DFT results

Crystal  Case  Method  Remark  Peak cross-section of the O K-edge absorption (1st of 3 peaks) [Mb]  Peak cross-section of the O K-edge absorption (2nd of 3 peaks) [Mb]  Peak cross-section of the O K-edge absorption (3rd of 3 peaks) [Mb]
amorphous InGaZnO4 of low density (4.75 g/cm³)  O atom (of a hydroxyl; neighbours Zn at 2.05 Å (which has 5 O), In at 2.21 Å (5 O), In at 2.37 Å (6 O); H at 0.981 Å; 0.98 Å from the defect) at interstitial H (charge +1; as a hydroxyl; nearest metals In at 2.6 Å, In at 2.6 Å, Zn at 2.8 Å, In at 2.8 Å and Zn at 3.0 Å), 1 eV broadening, energy scale calibrated to ZnO's measured peak  r²SCAN with a full core hole  not checked against measurements; a learned potential made the glass  1.20  1.08  0.39